First-principles data

## Cu$_{2}$AuAsSe$_{4}$ in P-42m, no. 111
PET-OMAD-S (machine-learned potential) results
heat of formation: 0.0 eV per atom

## stannite ZnCu$_{2}$SiS$_{4}$
GGA-PBEsol results
heat of formation: -0.6 eV per atom